DFT results

fluorinated wurtzite ZnO (10-10) surface with an F coverage of 11.9 nm⁻², ligand transfer F* + AlCl3 → Cl* + AlFCl2, which hands Cl to a top Zn atom (originally bonded to 4 F and 1 O), 1.34 nm² slab cell; RPBE//r2SCAN+rVV10 (remark: not checked against measurements; other bonds change too; the surface is metastable, as it has a lower form); reaction energy (from the separated reactants to the separated products) -0.63 eV; reaction energy (from the separated reactants to the adsorbed products, before desorption) -2.00 eV; desorption energy of the gaseous product 1.38 eV
the reaction ring-C5* → CCCCC* on Mo(321), ring-C5: a ring of bare carbon atoms; RPBE//rev-vdW-DF2 (remark: not checked against measurements); reaction energy (each species adsorbed separately) -1.82 eV
surface reaction Al(CH3CH(CH2)CH3)I(ads) → Al(CH3CH(CH2)CH3)(ads) + I(ads) on Al3Ta(110) with Al termination; r2SCAN+rVV10//rev-vdW-DF2 (remark: this method puts whole depositions too far uphill); reaction energy (each species adsorbed separately) 0.36 eV
a-HfO2 slab with 6.7 surface OH per nm², reaction O-H* + Hf(MeCp)2Me2 → O-Hf(MeCp)2Me* + CH4 (Hf(MeCp)2Me2 = dimethylbis(methylcyclopentadienyl)hafnium) at a full inhibitor layer of (dimethylamino)trimethylsilane (bound by SiMe3(NMe2) + H* → SiC3H9* + C2H7N; 2.5 per nm²), less one molecule per cell,, in-plane cell area 1.19 nm²; optB88-vdW//r2SCAN+rVV10 (remark: not checked against measurements; one patch of a glass that a learned potential made; other bonds change too); reaction energy (from the separated reactants to the adsorbed products) -2.77 eV; reaction energy (from the separated reactants to the separated products) -2.55 eV
the reaction AlH3I* + Cu* → AlH2I* + CuH* on Al-terminated θ-CuAl2(001); RPBE//rev-vdW-DF2 (remark: this method puts whole depositions too far uphill; the surface itself rearranges); reaction energy (each species adsorbed separately) -0.06 eV
the reaction SiBrCH3* → SiCH3* + Br* on Si-terminated TaSi2(10-12); RPBE//rev-vdW-DF2 (remark: not checked against measurements); reaction energy (each species adsorbed separately) -0.59 eV
CH3CH* decomposition to CH3* + CH* on an Ni-terminated δ-Ni2Si(100) slab with axes labelled so that b < a < c; RPBE//rev-vdW-DF2 (remark: not checked against measurements); reaction energy (each species adsorbed separately) 0.50 eV
the reaction acac* + HCOOH* → Hacac* + HCOO* on Ir(111), Hacac: acetylacetone (enol), acac: acetylacetonate; optB88-vdW//rev-vdW-DF2 (remark: not checked against measurements); reaction energy (each species adsorbed separately) -0.51 eV